DFT results

[r2SCAN+rVV10] C₁₂H₁₂CoN₁₀O₂ in Aea2: valence band edge splitting ΔEv between spin channels = 0.19 eV, onset of opposite-spin states above the bottom of the conduction band = 0.67 eV
[r2SCAN+rVV10] Ag(NO₃)₂ in P2₁/c: valence band edge splitting ΔEv between spin channels = 0.52 eV, onset of opposite-spin states above the bottom of the conduction band = 2.69 eV
[r2SCAN+rVV10] C₆H₁₆Cl₆N₄O₄Re in P1̄: valence band edge splitting ΔEv between spin channels = 0.66 eV, onset of opposite-spin states above the bottom of the conduction band = 0.49 eV
[r2SCAN+U] SrCaCuF₆ (strontium calcium copper fluoride) in C2/c: valence band edge splitting ΔEv between spin channels = 0.54 eV, onset of opposite-spin states above the bottom of the conduction band = 2.64 eV
[r2SCAN+U+rVV10] C₂H₆KO₁₀P₂V₂ in P1̄: valence band edge splitting ΔEv between spin channels = 1.58 eV, onset of opposite-spin states above the bottom of the conduction band = 0.10 eV
[r2SCAN+U] CrP₄O₁₁ in P2₁/c: valence band edge splitting ΔEv between spin channels = 3.78 eV, onset of opposite-spin states above the bottom of the conduction band = 0.37 eV
[r2SCAN+U] Mn₂Fe₃Nb(PO₄)₆ in R3: valence band edge splitting ΔEv between spin channels = 0.33 eV, onset of opposite-spin states above the bottom of the conduction band = 0.18 eV
[r2SCAN+U] NaInNpCl₆ (sodium indium neptunium chloride) in P3̄1c: valence band edge splitting ΔEv between spin channels = 0.07 eV, onset of opposite-spin states above the bottom of the conduction band = 0.70 eV
[r2SCAN+U] Ni₂MnV₃(PO₄)₆ in P1: valence band edge splitting ΔEv between spin channels = 1.69 eV, onset of opposite-spin states above the bottom of the conduction band = 0.95 eV
[r2SCAN+rVV10] C20H12CuN2O4 in C2/c: valence band edge splitting ΔEv between spin channels = 0.55 eV, onset of opposite-spin states above the bottom of the conduction band = 0.28 eV
[r2SCAN+U] AgMgPuCl₆ (silver magnesium plutonium chloride) in P3̄1c: valence band edge splitting ΔEv between spin channels = 0.70 eV, onset of opposite-spin states above the bottom of the conduction band = 1.43 eV
[r2SCAN+U] Rb₃Li₂NpCl₉ (rubidium lithium neptunium chloride) in P3̄m1: valence band edge splitting ΔEv between spin channels = 0.02 eV, onset of opposite-spin states above the bottom of the conduction band = 0.68 eV
[r2SCAN+rVV10] NpSe₄Cl₆ in P1̄: valence band edge splitting ΔEv between spin channels = 0.89 eV, onset of opposite-spin states above the bottom of the conduction band = 0.02 eV
[r2SCAN+rVV10] Rb₃PaU₃Te₈ (rubidium protactinium uranium telluride) in R3̄m: valence band edge splitting ΔEv between spin channels = 0.23 eV, onset of opposite-spin states above the bottom of the conduction band = 0.03 eV
[r2SCAN+U] Na₇U₅Si₄O₂₄ in P1̄: valence band edge splitting ΔEv between spin channels = 0.89 eV, onset of opposite-spin states above the bottom of the conduction band = 0.06 eV
[r2SCAN meta-GGA] GdVO₂(SeO₃)₂ in P2₁/m: valence band edge splitting ΔEv between spin channels = 0.01 eV, onset of opposite-spin states above the bottom of the conduction band = 0.00 eV
[r2SCAN+U] CsCo(SeO₄)₂ in P1̄: valence band edge splitting ΔEv between spin channels = 0.02 eV, onset of opposite-spin states above the bottom of the conduction band = 2.85 eV
[r2SCAN+U] Sr₂CrF₈ (strontium chromium fluoride) in C2/m: valence band edge splitting ΔEv between spin channels = 0.66 eV, onset of opposite-spin states above the bottom of the conduction band = 1.64 eV
[r2SCAN+rVV10] UICl2 in Cmcm: valence band edge splitting ΔEv between spin channels = 1.82 eV, onset of opposite-spin states above the bottom of the conduction band = 0.48 eV
[r2SCAN+U+rVV10] KMo₂O₂Cl₇ in C2/c: valence band edge splitting ΔEv between spin channels = 0.47 eV, onset of opposite-spin states above the bottom of the conduction band = 0.25 eV
[r2SCAN+U] GaPuF₆ (gallium plutonium fluoride) in Fm3̄m: valence band edge splitting ΔEv between spin channels = 4.13 eV, onset of opposite-spin states above the bottom of the conduction band = 1.08 eV
[r2SCAN+U+rVV10] TlCdFe₂Cl₈ (thallium cadmium iron chloride) in P1: valence band edge splitting ΔEv between spin channels = 0.88 eV, onset of opposite-spin states above the bottom of the conduction band = 1.97 eV
[r2SCAN+U] Sr₆MnIn(BO₃)₆ in P1̄: valence band edge splitting ΔEv between spin channels = 0.85 eV, onset of opposite-spin states above the bottom of the conduction band = 1.99 eV
[r2SCAN meta-GGA] Rb₅Ni₂O₄ (rubidium nickel oxide) in P1̄: valence band edge splitting ΔEv between spin channels = 0.73 eV, onset of opposite-spin states above the bottom of the conduction band = 0.93 eV
[r2SCAN+U] K₃PuO₄(OH)₂·2H₂O in P2₁/c: valence band edge splitting ΔEv between spin channels = 0.15 eV, onset of opposite-spin states above the bottom of the conduction band = 0.10 eV
[r2SCAN+U] VOF in Pmn21: valence band edge splitting ΔEv between spin channels = 2.51 eV, onset of opposite-spin states above the bottom of the conduction band = 1.46 eV
[r2SCAN+U] Na₂BiCrF₈ (sodium bismuth chromium fluoride) in Cmmm: valence band edge splitting ΔEv between spin channels = 0.77 eV, onset of opposite-spin states above the bottom of the conduction band = 0.50 eV
[r2SCAN+U] Fe₂NbV₃(PO₄)₆ in P1: valence band edge splitting ΔEv between spin channels = 0.04 eV, onset of opposite-spin states above the bottom of the conduction band = 0.01 eV
[r2SCAN+U] CaTiVO₅ (calcium titanium vanadium oxide) in C2/c: valence band edge splitting ΔEv between spin channels = 2.55 eV, onset of opposite-spin states above the bottom of the conduction band = 0.47 eV
[r2SCAN+U] CsBaTiF₆ (cesium barium titanium fluoride) in Imma: valence band edge splitting ΔEv between spin channels = 3.60 eV, onset of opposite-spin states above the bottom of the conduction band = 0.63 eV
[r2SCAN+U] Tl₂PuBr₆ (thallium plutonium bromide) in P2₁/c: valence band edge splitting ΔEv between spin channels = 0.14 eV, onset of opposite-spin states above the bottom of the conduction band = 1.21 eV
[r2SCAN+rVV10] AmO₂(H₂AsO₄)₂·H₂O in C2/c: valence band edge splitting ΔEv between spin channels = 0.14 eV, onset of opposite-spin states above the bottom of the conduction band = 0.80 eV